Simulation summary

With r²SCAN, we obtain for the (010) surface of BaAg2SnTe4 (I222) an ionization potential (IP) of 5.3 eV.

Calculations on mercury indium technetium selenide (Hg₇In₃₂TcSe₂₄) (P1, No. 1) with r2SCAN+rVV10 yield a calculated bandgap energy of 0.0 eV.